First-principles data

crystal; space group; system; theory; 50% quantile of the κL-weighted phonon frequency distribution [cm⁻¹]; 90% quantile of the κL-weighted phonon frequency distribution [cm⁻¹]
tetragonal Sr₂TiO₃F₂; P4/nmm; evaluated at temperature T = 300 K; r2SCAN; 82; 396
tetragonal MgCoGaO₄; P4₁22; evaluated at temperature T = 600 K; r²SCAN+U; 95; 198